When InGa2PBi2 (#119) is calculated with DFT (PBEsol), the formation energy from the elements is 0.03 eV per atom.
We ran DFT (PBEsol) on cesium sodium sulfide (CsNaS) (#166) and found that its formation energy from the elements is -1.00 eV per atom.
We ran PET-OMat-S (machine-learned potential) on Mg2GeSe4 (#121) and found that its formation energy from the elements is -0.80 eV per atom.
When CoCu7 (Fmmm) is calculated with r²SCAN+rVV10, the formation energy from the elements is 0.06 eV per atom.
We ran DFT-LDA on SrMgAu5 intermetallic (#119) (remark: doubtful: it includes the strain energy of another functional's geometry) and found that its formation energy from the elements is -0.54 eV per atom.
We ran r²SCAN+rVV10 on TaIrCoAl intermetallic (#160) and found that its formation energy from the elements is -0.70 eV per atom.
We ran SCAN+rVV10 on Ti3MoCu2 intermetallic (#164) (remark: doubtful: it includes the strain energy of another functional's geometry) and found that its formation energy from the elements is -0.15 eV per atom.
When Li2ZrGeN2O2 (Pmm2) is calculated with MACE-MPA-0 (machine-learned potential), the formation energy from the elements is -1.50 eV per atom.
We ran DFT (r2SCAN) on Sn5GeSi3C (#8) and found that its formation energy from the elements is 0.33 eV per atom.
When Mg2CoAg intermetallic (#123) is calculated with DFT (r2SCAN) (remark: doubtful: a missing or small moment may come from starting with too little spin, or none), the formation energy from the elements is 0.08 eV per atom.
We ran r²SCAN+rVV10 on Mg6NPSb2 (#225) and found that its formation energy from the elements is -0.66 eV per atom.
We ran DFT (PBEsol) on Hf5Au intermetallic (#65) and found that its formation energy from the elements is -0.14 eV per atom.
Experimentally, SnO2 (tetragonal, P42/mnm) has a formation enthalpy of -580.7 kJ/mol, or -2.006 eV/atom (298 K). We ran SCAN on tin dioxide (#9) and found that its formation energy from the elements is -1.42 eV per atom.
When KNaLi2Be4P4 (#12) is calculated with DFT (PBEsol), the formation energy from the elements is -0.49 eV per atom.
We ran PBEsol+D3(BJ) on HgZn2CdTe4 (Pm) (remark: doubtful: it includes the strain energy of another functional's geometry) and found that its formation energy from the elements is -0.22 eV per atom.
We ran r²SCAN-L on niobium boride (Nb3B4) (#71) and found that its formation energy from the elements is -0.77 eV per atom.
When sodium lithium oxide (Na2LiO3) (#8) is calculated with DFT (PBEsol), the formation energy from the elements is -1.15 eV per atom.
We ran DFT (r2SCAN) on NaIrSSe (R3m) and found that its formation energy from the elements is -0.77 eV per atom.
When Na3Ta2NbO9 (Cmmm) is calculated with DFT (PBEsol), the formation energy from the elements is -2.63 eV per atom.
When copper zinc tungsten arsenide (CuZn2WAs4) (#121) is calculated with hybrid DFT (HSE06), the formation energy from the elements is 0.18 eV per atom.
When SrO2 (I4/mmm) is measured, the formation enthalpy is -640 kJ/mol (298 K). When strontium peroxide (#63) is calculated with TPSS (remark: doubtful: it includes the strain energy of another functional's geometry), the formation energy from the elements is -1.92 eV per atom.
We ran r²SCAN+SOC on In2Al5As4Bi3 (#160) (remark: doubtful: it includes the strain energy of another functional's geometry) and found that its formation energy from the elements is -0.25 eV per atom.
We ran hybrid DFT (HSE06) on Mg5Cu intermetallic (#189) (remark: doubtful: it includes the strain energy of another functional's geometry) and found that its formation energy from the elements is 0.02 eV per atom.
We ran hybrid DFT (HSE06) on Ti4NiAg intermetallic (#123) and found that its formation energy from the elements is -0.16 eV per atom.